Within transition-state theory on HSE06-D3(BJ)//r2SCAN+rVV10, bis(acetylacetonato)dicarbonylruthenium adsorbed on a full inhibitor layer of bis(dimethylamino)dimethylsilane (bound by SiMe2(NMe2)2 + H* → SiC4H12N* + C2H7N; 2.1 per nm²) on amorphous SiO2 with 4.1 OH/nm² (at a gas pressure of 10 Pa, in a 1.45 nm² simulation cell) (remark: not checked against measurements; one patch of a glass that a learned potential made; the slab has a lower form; with estimated vibrations) is found to have a log10 of the equilibrium fractional coverage of the molecular (non-dissociated) precursor state at 250 °C, ignoring its reactions of -7.6.

Within transition-state theory on rev-vdW-DF2//r2SCAN+rVV10, tetrakis(dimethylamido)hafnium adsorbed on a full inhibitor layer of acetylacetone (enol) (bound by Hacac → C5H7O2* + ½ H2; 2.7 per nm²), less one molecule per cell, on clean W(110) surface (at a gas pressure of 10 Pa, in a 1.48 nm² simulation cell) (remark: not checked against measurements; with estimated vibrations) is found to have a log10 of the equilibrium fractional coverage of the molecular (non-dissociated) precursor state at 250 °C, ignoring its reactions of -9.1.

Within transition-state theory on ωB97M-V//r2SCAN+rVV10, trimethylaluminium adsorbed on amorphous Si3N4, surface groups: 4.3 NH2/nm² + 4.3 NH/nm² (at a gas pressure of 10 Pa, in a 1.16 nm² simulation cell) (remark: not checked against measurements; one patch of a glass that a learned potential made; the slab has a lower form) is found to have a log10 of the equilibrium fractional coverage of the molecular (non-dissociated) precursor state at 250 °C, ignoring its reactions of -0.2.

Tetrakis(dimethylamido)hafnium adsorbed on a full inhibitor layer of acetic acid (bound by AcOH → C2H3O2* + ½ H2; 5.6 per nm²) on bare TiN(100) (1.78 nm² cell, gas at 10 Pa) was studied in transition-state theory on r2SCAN+rVV10 (remark: not checked against measurements; its electronic state is in doubt; with estimated vibrations), where its log10 of the equilibrium fractional coverage of the molecular (non-dissociated) precursor state at 250 °C, ignoring its reactions equals -10.6.

Within transition-state theory on rev-vdW-DF2//r2SCAN+rVV10, MoCl5 adsorbed on clean Ru(0001) surface (at a gas pressure of 10 Pa, in a 1.01 nm² simulation cell) (remark: this method missed its lab check on desorption) is found to have a log10 of the equilibrium fractional coverage of the molecular (non-dissociated) precursor state at 250 °C, ignoring its reactions of 0.0.